At the PBEsol on r²SCAN+rVV10 geometries level, anatase (TiO<sub>2</sub>)_8 containing 1 substitutional Sn at Ti positions (P-42m phase under -2% (001) epitaxial strain, crystallographic axes of ideal anatase chosen so that a ≤ b) (remark: not checked against measurements; its symmetry isn't settled) shows an average Born effective charge of Ti along the a axis of 6.35 e, a site-averaged b-axis Born effective charge of titanium of 6.35 e, a ⟨Z*<sub>cc</sub>⟩ of Ti of 5.33 e, an average Born effective charge of Sn along the a axis of 4.68 e, a site-averaged b-axis Born effective charge of tin of 4.68 e and a ⟨Z*<sub>cc</sub>⟩ of Sn of 4.83 e.

According to PBEsol on r²SCAN+rVV10 geometries, rutile-type TiO<sub>2</sub> ((110) thin film with 25% of the strain needed to lattice-match IrO<sub>2</sub>, P42/mnm structure, referred to ideal rutile axes a ≤ b) (remark: not checked against measurements; its symmetry isn't settled; one mode may be slightly unstable) has an average Born effective charge of Ti along the a axis of 6.41 e, a site-averaged b-axis Born effective charge of titanium of 6.41 e, a ⟨Z*<sub>cc</sub>⟩ of Ti of 7.62 e, an average Born effective charge of O along the a axis of -3.21 e, a site-averaged b-axis Born effective charge of oxygen of -3.21 e and a ⟨Z*<sub>cc</sub>⟩ of O of -3.81 e.

At the PBEsol on r²SCAN+rVV10 geometries level, rutile-type TiO<sub>2</sub> ((101) film at +2% biaxial strain, space group P1, the ideal rutile cell's axes) (remark: not checked against measurements; its symmetry isn't settled) shows an average Born effective charge of Ti along the a axis of 5.84 e, a site-averaged b-axis Born effective charge of titanium of 5.91 e, a ⟨Z*<sub>cc</sub>⟩ of Ti of 7.57 e, an average Born effective charge of O along the a axis of -2.92 e, a site-averaged b-axis Born effective charge of oxygen of -2.96 e and a ⟨Z*<sub>cc</sub>⟩ of O of -3.79 e.

At the PBEsol on r²SCAN+rVV10 geometries level, Sr<sub>3</sub>Ti<sub>2</sub>O<sub>7</sub>:La,Sc (RP structure, 1 La_Sr and 1 Sc_Ti per 2 f.u.) (lowest arrangement found, stress-free, space group P1, the ideal Ruddlesden-Popper cell's axes a ≤ b) (remark: not checked against measurements) shows an average Born effective charge of Ti along the a axis of 6.41 e, a site-averaged b-axis Born effective charge of titanium of 6.38 e, a ⟨Z*<sub>cc</sub>⟩ of Ti of 5.23 e, an average Born effective charge of Sc along the a axis of 5.04 e, a site-averaged b-axis Born effective charge of scandium of 5.03 e and a ⟨Z*<sub>cc</sub>⟩ of Sc of 4.40 e.

At the PBEsol on r²SCAN+rVV10 geometries level, TiO<sub>2</sub> in the anatase structure ((001) film clamped to the lattice of SrRuO3, space group P41212, the ideal anatase cell's axes a ≤ b) (remark: not checked against measurements) shows an average Born effective charge of Ti along the a axis of 6.06 e, a site-averaged b-axis Born effective charge of titanium of 6.06 e, a ⟨Z*<sub>cc</sub>⟩ of Ti of 5.86 e, an average Born effective charge of O along the a axis of -3.03 e, a site-averaged b-axis Born effective charge of oxygen of -3.03 e and a ⟨Z*<sub>cc</sub>⟩ of O of -2.93 e.

At the PBEsol on r²SCAN+rVV10 geometries level, a coherent, periodic (110) multilayer of perovskite-phase SrTiO<sub>3</sub> and SrHfO<sub>3</sub> (1/1 stacking of cation planes, fully relaxed cell, P21 symmetry, pseudocubic setting a ≤ b) (remark: not checked against measurements) shows an average Born effective charge of Ti along the a axis of 6.03 e, a site-averaged b-axis Born effective charge of titanium of 6.09 e, a ⟨Z*<sub>cc</sub>⟩ of Ti of 5.28 e, an average Born effective charge of O along the a axis of -2.90 e, a site-averaged b-axis Born effective charge of oxygen of -2.92 e and a ⟨Z*<sub>cc</sub>⟩ of O of -2.68 e.

According to PBEsol on r²SCAN+rVV10 geometries, rutile-type TiO<sub>2</sub> ((001) thin film with 25% of the strain needed to lattice-match RhO<sub>2</sub>, P42/mnm structure, referred to ideal rutile axes a ≤ b) (remark: not checked against measurements) has an average Born effective charge of Ti along the a axis of 6.36 e, a site-averaged b-axis Born effective charge of titanium of 6.36 e, a ⟨Z*<sub>cc</sub>⟩ of Ti of 7.61 e, an average Born effective charge of O along the a axis of -3.18 e, a site-averaged b-axis Born effective charge of oxygen of -3.18 e and a ⟨Z*<sub>cc</sub>⟩ of O of -3.81 e.

At the PBEsol on r²SCAN+rVV10 geometries level, La-doped rutile TiO<sub>2</sub> with 2 La replacing Ti and 1 O vacancy per 16 formula units (lowest-energy configuration in the search, zero-stress geometry, symmetry P1, a ≤ b along the parent rutile axes) (remark: not checked against measurements; the rutile cell is partly reconstructed; the rutile cell can't hold a distortion that may lower it) shows an average Born effective charge of Ti along the a axis of 5.47 e, a site-averaged b-axis Born effective charge of titanium of 5.52 e, a ⟨Z*<sub>cc</sub>⟩ of Ti of 6.36 e, an average Born effective charge of La along the a axis of 4.05 e, a site-averaged b-axis Born effective charge of lanthanum of 4.18 e and a ⟨Z*<sub>cc</sub>⟩ of La of 5.11 e.